Crystal  Symmetry  Case  Method  Remark  Result
Pd₆Mg₂B  No. 225  +1.5% uniaxial strain along [110]  MS-PBEl  -  density of states within about 0.2 eV of the Fermi level 0.415 states/eV per atom; energy relative to the unstrained cell 1.519 meV/atom; uniaxial stress, positive in tension 2.241 GPa
CaFePdGe2  I-4m2  -  HSE06  not the ground state  density of states within about 0.2 eV of the Fermi level 0.316 states/eV per atom; spin polarisation near the Fermi level 10.28 %; largest spin moment on one atom 3.271 μB
ordered Hf₀.₅Ti₀.₅Te₂  No. 10  -  HSE12s  -  density of states within about 0.2 eV of the Fermi level 0.188 states/eV per atom
Ru₄Hf₃Sb  No. 166  -  vdW-DF  -  density of states within about 0.2 eV of the Fermi level 0.835 states/eV per atom
NbCo2Pt  Fm-3m  -  LDA  -  density of states within about 0.2 eV of the Fermi level 1.453 states/eV per atom; mean Fermi velocity 2.131 10⁵ m/s; spin polarisation near the Fermi level -12.66 %; largest spin moment on one atom 0.077 μB
Rh₄Pt  No. 87  -  HSE06  -  density of states within about 0.2 eV of the Fermi level 0.954 states/eV per atom; shear modulus (Hill average) 151.7 GPa; Young's modulus (Hill average) 387.6 GPa; elastic constant C11 469.9 GPa; elastic constant C12 190.3 GPa; elastic constant C13 209.5 GPa
bcc Sb  -  -  LDA (VWN)  -  density of states within about 0.2 eV of the Fermi level 0.635 states/eV per atom; mean Fermi velocity 13.91 10⁵ m/s
In2AlP3  C2/m  +0.75% biaxial strain in the (001) plane  WC  -  density of states within about 0.2 eV of the Fermi level 0.317 states/eV per atom; mean in-plane stress, positive in tension 0.875 GPa
Ni₃Pt₃GeSi₂  No. 119  at 6 GPa  r2SCAN  -  density of states within about 0.2 eV of the Fermi level 0.307 states/eV per atom
ordered Pd₄Te₀.₅S₀.₅  No. 81  +4.5% shear strain between [110] and [001]  optB88-vdW  -  density of states within about 0.2 eV of the Fermi level 0.489 states/eV per atom
La2PdCuO6  R-3  -  LDA  -  density of states within about 0.2 eV of the Fermi level 0.514 states/eV per atom
In₃Ni₄Ti  No. 139  -  BEEF-vdW  -  density of states within about 0.2 eV of the Fermi level 0.465 states/eV per atom
Al₂CuTi₂  No. 160  -  r2SCAN  -  density of states within about 0.2 eV of the Fermi level 0.670 states/eV per atom
Ag2HgSiSe3Te  Cm  +1.5% biaxial strain in the (010) plane, other dimensions held  LDA  -  density of states within about 0.2 eV of the Fermi level 0.066 states/eV per atom
Mo₅Zr₃  No. 229  -  r2SCAN  -  density of states within about 0.2 eV of the Fermi level 1.246 states/eV per atom
Ir₃FeHf₂  No. 65  +0.75% uniaxial strain along [001]  PBEsol  -  density of states within about 0.2 eV of the Fermi level 0.769 states/eV per atom; spin polarisation near the Fermi level -36.36 %; largest spin moment on one atom 2.051 μB; energy relative to the unstrained cell 0.530 meV/atom; uniaxial stress, positive in tension 1.317 GPa
Ti4Pd3Pt  Fmm2  -  SOGGA  -  density of states within about 0.2 eV of the Fermi level 1.119 states/eV per atom
Al₂NbW₃N₂  No. 156  -  AM05  -  density of states within about 0.2 eV of the Fermi level 0.677 states/eV per atom
W₃Mo₅Al  No. 44  -  SOGGA  -  density of states within about 0.2 eV of the Fermi level 0.497 states/eV per atom
InFeCe₃  No. 221  -  PBEsol  -  density of states within about 0.2 eV of the Fermi level 3.860 states/eV per atom
AuSe₂Br₆  No. 2  at 3 GPa  rev-vdW-DF2  -  density of states within about 0.2 eV of the Fermi level 0.318 states/eV per atom
CaRhN  P42/mmc  -  r2SCAN-L  -  density of states within about 0.2 eV of the Fermi level 0.467 states/eV per atom
TaS₂  No. 136  -  HSE06+D3(BJ)  -  density of states within about 0.2 eV of the Fermi level 0.387 states/eV per atom
AlRh₃Ce₂  No. 166  -  PBEsol+SOC  -  density of states within about 0.2 eV of the Fermi level 1.500 states/eV per atom
Tl2AsBi  I-42d  +1.2% biaxial strain in the (110) plane  r2SCAN  -  density of states within about 0.2 eV of the Fermi level 0.138 states/eV per atom; energy relative to the unstrained cell 2.044 meV/atom; mean in-plane stress, positive in tension 0.744 GPa
CoIr₂MgC  No. 123  -  MS2  -  density of states within about 0.2 eV of the Fermi level 0.308 states/eV per atom; spin polarisation near the Fermi level -48.45 %; largest spin moment on one atom 1.573 μB
Mo₄GeC₂As  No. 187  on the lattice of Cr4GeC2As  HSE06  -  density of states within about 0.2 eV of the Fermi level 0.437 states/eV per atom
Zr6C3N  C2  -  SOGGA  -  density of states within about 0.2 eV of the Fermi level 0.477 states/eV per atom
RuCo2GeSi2  Amm2  +2% uniaxial strain along [001]  HSE06  -  density of states within about 0.2 eV of the Fermi level 0.195 states/eV per atom; spin polarisation near the Fermi level 18.06 %; largest spin moment on one atom 1.248 μB
Mn₂B  No. 140  -1.5% biaxial strain in the (001) plane  LDA  -  density of states within about 0.2 eV of the Fermi level 0.837 states/eV per atom
bcc Ag  -  -  LDA  -  density of states within about 0.2 eV of the Fermi level 0.287 states/eV per atom; mean Fermi velocity 13.63 10⁵ m/s
TiMo  Pmmn  -  PBEsol  -  density of states within about 0.2 eV of the Fermi level 0.977 states/eV per atom; shear modulus (Hill average) 72.96 GPa; Young's modulus (Hill average) 192.7 GPa; Poisson's ratio (Hill average) 0.320; longitudinal speed of sound in a polycrystal 6.018 km/s; transverse speed of sound in a polycrystal 3.095 km/s